Task: estimate the r2SCAN result for Gd11CuSiS15 in P1.
Answer: density 6.34 g/cm³, energy above competing phases 94 meV/atom and cohesive energy 5.57 eV/atom

Q: What does PBE give for Ca₃Cu₃ZnGa in Cmc2₁?
A: The density is 4.38 g/cm³, the energy above competing phases is 19 meV/atom, the cohesive energy is 2.75 eV/atom and the states at Fermi level is 0.66 per eV per atom.

Task: estimate the r2SCAN result for LiCaBi in Pnma.
Answer: density 5.44 g/cm³, energy above competing phases -79 meV/atom and cohesive energy 2.95 eV/atom

Q: What does vdW-DF-cx give for magnesium aluminum hydride in C2 (no spin)?
A: The density is 1.21 g/cm³.
When MgAl2H8 (P-3m1) is measured, the density is 1.1 g/cm³.

Q: What does r2SCAN give for LaMnNiGe₂ in I4̄m2?
A: The density is 7.18 g/cm³, the energy above competing phases is 18 meV/atom, the cohesive energy is 4.58 eV/atom and the states at Fermi level is 0.36 per eV per atom.

Q: What does r2SCAN give for YbCu₂O₂ in I4₁/amd?
A: The density is 8.51 g/cm³, the energy above competing phases is 381 meV/atom, the cohesive energy is 4.60 eV/atom and the states at Fermi level is 0.31 per eV per atom.

Task: estimate the r2SCAN+rVV10 result for AgTaO3 in Cmcm.
Answer: density 9.09 g/cm³, energy above competing phases 87 meV/atom and cohesive energy 6.20 eV/atom
As measured, AgTaO3 (perovskite type) has a density of 9.244 g/cm³ (X-ray cell volume).

Q: What does r2SCAN+U give for Co₂O(PO₄) in Imma?
A: The density is 4.32 g/cm³ and the energy above competing phases is 41 meV/atom.

Q: What does r2SCAN+U+rVV10 give for Ca2MoCl6 in Pmma?
A: The density is 2.79 g/cm³.

Q: What does r2SCAN+U give for potassium cuprate(III) in Cmcm?
A: The density is 3.24 g/cm³.

Task: estimate the PBE result for ZnZrF6 in R-3.
Answer: density 3.38 g/cm³, energy above competing phases -40 meV/atom and cohesive energy 5.00 eV/atom

Task: estimate the PBE result for HoTaO4 in P2/c.
Answer: density 9.12 g/cm³ and energy above competing phases -57 meV/atom

Q: What does r2SCAN+rVV10 give for Rb₂K₂PdH₄ in I4/mmm?
A: The density is 2.92 g/cm³, the energy above competing phases is 5 meV/atom and the cohesive energy is 2.21 eV/atom.

Task: estimate the r2SCAN result for Ni₂TiSn in P6₃/mmc.
Answer: density 8.11 g/cm³, cohesive energy 4.70 eV/atom and states at Fermi level 0.795 per eV per atom
As measured, Ni2TiSn (AlCu2Mn type, Fm-3m) has a density of 8.35 g/cm³ (powder, X-ray density).

Task: estimate the r2SCAN+U result for CsCrVF₆ in Imma.
Answer: density 4.09 g/cm³, energy above competing phases -34 meV/atom and states at Fermi level 0.13 per eV per atom

Q: What does r2SCAN give for Li₂Co₂SnS₅ in C2?
A: The density is 3.35 g/cm³, the energy above competing phases is 22 meV/atom and the cohesive energy is 3.88 eV/atom.

Q: What does PBE give for BaCa₂Br₆ in P3̄1m?
A: The density is 3.40 g/cm³, the energy above competing phases is 21 meV/atom and the cohesive energy is 3.67 eV/atom.

Task: estimate the r2SCAN result for RuOsTe4 in P2/m.
Answer: density 9.59 g/cm³, energy above competing phases 0 meV/atom and cohesive energy 4.18 eV/atom

Task: estimate the r2SCAN result for K₄Ba₂MnSi₂ in Amm2.
Answer: density 2.03 g/cm³, energy above competing phases 29 meV/atom, cohesive energy 2.46 eV/atom and states at Fermi level 0.48 per eV per atom

Task: estimate the r2SCAN+D4 result for NbNI in P4/nmm.
Answer: density 6.32 g/cm³, energy above competing phases 205 meV/atom and states at Fermi level 0.31 per eV per atom

Q: What does PBE give for LaPd₂In in P6₃/mmc?
A: The density is 8.62 g/cm³, the energy above competing phases is -21 meV/atom, the cohesive energy is 4.28 eV/atom and the states at Fermi level is 0.53 per eV per atom.

Q: What does r2SCAN+rVV10 give for Ca₅S₄Br₂ in P3̄m1?
A: The density is 2.92 g/cm³, the energy above competing phases is 45 meV/atom and the cohesive energy is 4.78 eV/atom.

Task: estimate the r2SCAN+rVV10 result for LaThI₆ in I4/m.
Answer: density 5.48 g/cm³ and cohesive energy 3.84 eV/atom

Task: estimate the PBE result for Ba₂LuWO₆ in Fm3̄m.
Answer: density 8.22 g/cm³, energy above competing phases 18 meV/atom, cohesive energy 6.36 eV/atom and states at Fermi level 0.30 per eV per atom